DFT results

| crystal | system | functional | remark | principal ¹³⁹La hyperfine coupling of smallest magnitude [MHz] | intermediate-magnitude principal value of the HFC tensor A(¹³⁹La) [MHz] | ¹³⁹La A-tensor principal component (largest in magnitude) [MHz] |
|---|---|---|---|---|---|---|
| zircon (ZrSiO4) | La–Y defect pair (La_{Zr}–Y_{Zr}), charge 0, spin 1, about C1 symmetry, nucleus: La with 8 O at 2.30 to 2.48 Å, part of the defect, 4.85 Å from the atom with the most spin | HSE06 hybrid DFT | the defect's images may have set the spin's place; the isotropic part lacks core polarization | 2.27 | 15.2 | 51.1 |
| A-lanthanum oxide | F–Zr defect pair (F_{O}–Zr_{La}), charge +1, spin 1/2, on the O site with 6 La at a mean 2.73 Å, about C1 symmetry, nucleus: La with 7 O at 2.34 to 2.78 Å, 6.39 Å from the atom with the most spin | HSE06 hybrid DFT | hardly checked against measurements for such a metal; the isotropic part lacks core polarization | 12.7 | 13.3 | 13.4 |